DFT results

L10 PtCd / r2SCAN / formation energy -0.40 eV/atom
AlTaWO7 [C2/m] / r2SCAN+rVV10 / formation energy -2.88 eV/atom
Rh5AuC4 [P2_1/m] / r2SCAN / density 10.04 g/cm³ / energy above competing phases 115 meV/atom / cohesive energy 5.99 eV/atom / states at Fermi level 0.73 per eV per atom
YFe2SiC [Cmcm], double counting: fixed, bands: pbesol, kelvin: 600 / PBEsol+DMFT at 600 K with a fixed double counting, paramagnetic / paramagnet's gap by DMFT 0.0 eV / mass enhancement by DMFT 1.50 / electronic heat capacity coefficient γ by DMFT, per formula unit 17.9 mJ/(mol K²) / paramagnet's largest lasting local moment along one axis by DMFT 0.40 μB / largest instantaneous local moment along one axis by DMFT 1.75 μB [experiment: YFe2SiC (Cmcm): band gap = 0 eV (a metal, no gap)]